Calculated properties

| compound | space group | functional | lowest optical phonon frequency at Γ (imaginary shown as negative) [cm-1] |
|---|---|---|---|
| NiHfSi | No. 166 | MACE-MPA-0 (machine-learned potential) | 14.01 |
| AuV4AsN2 | No. 187 | PET-MAD-S 1.6 (machine-learned potential) | 73.32 |